Simulation summary

gaseous HfCp(NMe2)2, name: (cyclopentadienyl)bis(dimethylamido)hafnium by ωB97X-D3(BJ) => shortest central atom–ligand distance d(Hf–C) 2.460 Å, maximum Hf–C distance (central atom to ligand) 2.555 Å, shortest central atom–ligand distance d(Hf–N) 2.049 Å, maximum Hf–N distance (central atom to ligand) 2.059 Å, minimum Cp–Hf–N angle 116 deg, widest Cp-Hf-N bond angle 129 deg
pristine Mo(110), ordered monolayer of the alkyne C10H18 (R-C≡CH → RCC* + ½ H2, R = octyl) by BEEF-vdW on rev-vdW-DF2 geometries (remark: this kind of calculation missed its lab check) => surface density that minimises the energy per adsorbed molecule (3.58, 4.09 and 4.77 compared) 3.58 molecules/nm²
CF2 adsorbed on 4H-SiC(0001), with one H on each top Si atom, coverage 1.02 per nm², intact by r2SCAN+rVV10 (remark: not checked against measurements; at best metastable, as a reacted form is lower in r2SCAN+rVV10) => adsorbate binding energy E_b (more negative = stronger binding) -0.12 eV
a shorted capacitor of tetragonal (P4mm) BaTiO3 (001) between SrO-ended SrRuO3(001) electrodes, 17 cation planes thick, ending in TiO2, cubic perovskite SrRuO3 strained to fit the film, abrupt single-domain model, with Hf in place of all the outermost cations at its top interface, polarized away from the top interface, planes counted from the interface that the polarization points away from by r2SCAN+rVV10 (remark: not checked against measurements) => PDOS of cation plane 13 at the Fermi level 0.00030 per eV per cation, PDOS of cation plane 14 at the Fermi level 3.1e-05 per eV per cation, PDOS of cation plane 15 at the Fermi level 0.0045 per eV per cation, PDOS of cation plane 16 at the Fermi level 0.0012 per eV per cation, PDOS of cation plane 17 at the Fermi level 0.070 per eV per cation
gaseous AlCl2(OSiH3), name: dichloro(siloxo)aluminium by ωB97X-D3(BJ) => Al–Cl interatomic distance (central atom to ligand) 2.070 Å, interatomic distance d(Al-O) 1.663 Å, angle Cl-Al-Cl 119 deg, Cl–Al–O angle 120 deg
wurtzite AlN with 25% Sc on the cation sublattice, (0001) thin film under -2% biaxial strain, one quasirandom Al36Sc12N48 supercell by r²SCAN (remark: the same calculation in r2SCAN+rVV10 missed its lab check) => electromechanical coupling factor kt² 7.9 %
single Au adatom on θ-TaN(0001), with a full layer of NH in the places of the next N by r2SCAN+rVV10 (remark: this method missed its lab check on metal adatoms; the program warned about an electronic state; the slab's magnetism may be an artefact; an idealized termination) => adatom binding energy relative to the free atom (negative = bound) -1.344 eV
HF-covered rutile TiO2(110) (2.6 HF/nm², initially bare), A = 1.15 nm² per surface cell by r2SCAN+rVV10 (remark: a rebuilt layer, which a real surface needn't reach; from a provisional projection; sensitive to the slab's thickness) => average H–O ICOHP of added H bonded to 1 O -9.25 eV, mean ICOBI per H–O bond, added H with 1 O neighbors 0.76